Computed values

hexagonal SiC in P6₃mc, no. 186, wurtzite-type, sheared along [11̄00] on (0001) with the remaining stresses relaxed to zero by r²SCAN → length of the most stretched Si–C bond at 35% shear strain 2.141 Å